DFT results

Ce-doped monoclinic ZrO2 (P21/c, 12.5% of cation sites) with the dopants successively filling adjacent cation planes perpendicular to the a axis of the polar phase, supercell of Zr28Ce4O64, σ_ij = 0 for all components by r2SCAN+rVV10 -> mean Born effective charge of Ce 5.53 e, mean Born effective charge of Zr 5.36 e, mean Born effective charge of O -2.69 e